First-principles data

We ran DFT (r2SCAN) on vanadium on the Ti site in hexagonal Laves phase TiFe2 (V doping level: 25%) (remark: doubtful) and found that its density of electronic states g(E) within roughly 0.4 eV on either side of the Fermi level is 0.859 states/eV per atom, its spin polarisation near the Fermi level is -19.79 %, its net spin magnetic moment per cell is 10.73 μB and its largest local magnetic moment (spin contribution) is 1.999 μB.
When a neutral N vacancy (next to 1 Hf and 5 Ti) in HfTi4N5 (C2/m) (30-atom cell) is calculated with DFT-PBEsol, the density of electronic states g(E) within roughly 0.4 eV on either side of the Fermi level is 0.409 states/eV per atom.
When W3Mo2 (I4/mmm, #139) is calculated with DFT (r2SCAN) (remark: doubtful), the density of electronic states g(E) within roughly 0.4 eV on either side of the Fermi level is 0.483 states/eV per atom.
We ran PBE+D3(BJ) on a neutral Te-on-Nb antisite in TaNbS2Te2 (P-6m2) (24-atom cell) and found that its density of electronic states g(E) within roughly 0.4 eV on either side of the Fermi level is 0.628 states/eV per atom.
When P on the N site in rock-salt ZrN (Fm-3m, #225) (1 out of 16) is calculated with DFT-PBE, the density of electronic states g(E) within roughly 0.4 eV on either side of the Fermi level is 0.314 states/eV per atom.
We ran DFT (r2SCAN) on the neutral Ti vacancy in TiReSi (P-62m, #189) (cell size N_atoms = 27) and found that its density of electronic states g(E) within roughly 0.4 eV on either side of the Fermi level is 0.465 states/eV per atom.
We ran optB88-vdW on the neutral C vacancy in rock-salt NbC (Fm-3m, #225) (cell size N_atoms = 54) and found that its density of electronic states g(E) within roughly 0.4 eV on either side of the Fermi level is 0.400 states/eV per atom.
We ran MS2 on Cr on the Ni site (4-fold site) in LaNi2As2 (Cmme, #67) (1 out of 12) and found that its density of electronic states g(E) within roughly 0.4 eV on either side of the Fermi level is 0.466 states/eV per atom, its spin polarisation near the Fermi level is 1.70 %, its net spin magnetic moment per cell is 3.329 μB and its largest local magnetic moment (spin contribution) is 2.961 μB.
We ran DFT (r2SCAN) on the neutral Co vacancy (site 2 of 2) in RuCoNi2Ge4 (Pm, #6) (cell size N_atoms = 32) and found that its density of electronic states g(E) within roughly 0.4 eV on either side of the Fermi level is 0.335 states/eV per atom, its spin polarisation near the Fermi level is -8.67 %, its net spin magnetic moment per cell is 1.179 μB and its largest local magnetic moment (spin contribution) is 0.885 μB.
When W2V2S5Te3 (Cm, #8) is calculated with r²SCAN+D3(BJ), the density of electronic states g(E) within roughly 0.4 eV on either side of the Fermi level is 0.418 states/eV per atom.
When La3Pt3InGa2 (Amm2, #38) is calculated with DFT-PBEsol, the density of electronic states g(E) within roughly 0.4 eV on either side of the Fermi level is 0.624 states/eV per atom and the LaPtIn–LaPtGa mixing energy (P-62m endmembers as reference) is 3.796 meV atom⁻¹.
We ran DFT-PBEsol on Ti3NbAl2C2 (P3m1) and found that its density of electronic states g(E) within roughly 0.4 eV on either side of the Fermi level is 0.384 states/eV per atom.
When HfZr2TiN4 (R3m) is calculated with DFT (r2SCAN), the density of electronic states g(E) within roughly 0.4 eV on either side of the Fermi level is 0.334 states/eV per atom.
When a two-dimensional crystal of C2AsPTe is calculated with DFT-PBE, the density of electronic states g(E) within roughly 0.4 eV on either side of the Fermi level is 0.228 states/eV per atom.
We ran DFT-PBE on TaNbN (P3m1, #156) and found that its density of electronic states g(E) within roughly 0.4 eV on either side of the Fermi level is 0.430 states/eV per atom.
We ran DFT (LDA) on A15 Nb3Pb (remark: doubtful) and found that its density of electronic states g(E) within roughly 0.4 eV on either side of the Fermi level is 1.089 states/eV per atom.